DFT results

## NiSc2As (space group Amm2)
DFT (PBEsol) results
heat of formation: -1.0 eV atom⁻¹

## CoAuNa2O4 (space group Amm2), neutral Co vacancy (V_{Co}), 32-atom simulation cell
HSEsol results
remark: not the ground state; doubtful
computed largest gap near EF: 0.850 eV

## HgCdMg2Te4 (space group P3m1), (11-20) surface, 9.2 Å thick film
HSE06 hybrid DFT results
γ_surf: 0.2 J m-2

## Al2Ga3InAs6 (space group P1), neutral interstitial Li atom (Li_{i}), pure-element reservoirs, 36-atom supercell
PET-OMAD-S (machine-learned potential) results
formation energy: -0.7 eV

## SnAl2Ag9 (space group P4/mmm), Ga substitutional on Al (Ga_{Al}), 1 out of 4
HSE06 hybrid DFT results
density of states within about 0.4 eV of the Fermi energy: 0.252 states/eV per atom

## BaCdS2 (space group Pnma), (001) surface, 6.9 Å film
DFT-LDA results
E_vac − E_CBM: 3.9 eV

## Ca5MgGa2 (space group Fmmm), neutral Ga vacancy, 32-atom cell, from the pure elements
MS-B86bl results
remark: doubtful: it includes the strain energy of another functional's geometry
formation energy: 1.2 eV

## ZnCu2AgSc4 (space group R-3m), Cd substitutional on Cu (Cd_{Cu}), 1 out of 8
r2SCAN meta-GGA results
ΔE_sub: -0.1 eV

## BiScS2 (space group C2/c), (010) surface, 5.5 Å thick film
r2SCAN+SOC results
valence band maximum below the vacuum level: 4.8 eV

## ZnIr3Fe2 (space group P4/mmm), (101) surface, 5.2 Å thick film
r2SCAN meta-GGA results
remark: doubtful: it includes the strain energy of another functional's geometry
γ_surf: 2.0 J m-2

## Al2Fe2La2C (space group C2/m)
MACE-MPA-0 (machine-learned potential) results
remark: doubtful: it relaxed to a cell whose proportions differ from the given one's by over 8%
lowest Γ-point phonon frequency excluding acoustic modes (imaginary reported as negative): 92.74 1/cm

## TlCaBr3 (space group P21/m), nanosheet, 2 layers thick
HISS+SOC results
E_vac − E_CBM: 2.5 eV

## MoW2Ta3 (space group Pm), neutral Mo vacancy (V_{Mo}), 36-atom simulation cell
r2SCAN meta-GGA results
density of states within about 0.4 eV of the Fermi energy: 0.783 states/eV per atom

## SnC (space group R-3m)
DFT-LDA results
heat of formation: 0.9 eV atom⁻¹

## Zn3Ir3Mg2 (space group Amm2)
DFT (PBEsol) results
remark: without LO-TO splitting
highest Γ-point phonon frequency: 355 1/cm

## Y6VO12 (space group R-3), neutral Cu interstitial, 38-atom cell
r2SCAN meta-GGA results
density of states within about 0.4 eV of the Fermi energy: 0.073 states/eV per atom
spin polarisation near the Fermi level: -98.34 %
total magnetic moment per cell: 1 μB
highest spin magnetic moment among all atomic sites: 0.604 μB

## Sn2Zr2S7Se (space group Pm)
PET-MAD-S 1.6+D3(BJ) (machine-learned potential) results
lowest Γ-point phonon frequency excluding acoustic modes (imaginary reported as negative): 56.34 1/cm

## NbHf2C3 (space group P-3m1), Sc substitutional on Nb (Sc_{Nb}), 1 out of 4
HSE06 hybrid DFT results
ΔE_sub: -0.2 eV

## Nb2TiGe (space group Cmcm)
LDA (VWN) results
density of states within about 0.4 eV of the Fermi energy: 0.846 states/eV per atom

## Cd2Hg (space group I4/mmm), (001) surface, 4.3 Å thick film
CHGNet 0.3.0 (machine-learned potential) results
γ_surf: 0.2 J m-2

## MoZrHfO6 (space group Cm)
HSE06 hybrid DFT results
remark: doubtful: it includes the strain energy of another functional's geometry
alloy formation enthalpy from the C2/m parent compounds Zr2MoO6 and Hf2MoO6: 0.478 meV/atom

## Zr4Bi3 (space group I-43d), Sb substituting for Bi, 1 in 12
DFT-LDA results
remark: doubtful: it includes the strain energy of another functional's geometry
ΔE_sub: -0.8 eV

## HgCd3Se4 (space group Pmn21), (110) surface, 11.3 Å thick film
HISS results
computed bandgap energy: 2.2 eV

## ScY4S4 (space group I4/m), (110) surface, 11.9 Å thick film
HISS results
computed bandgap energy: 0.0 eV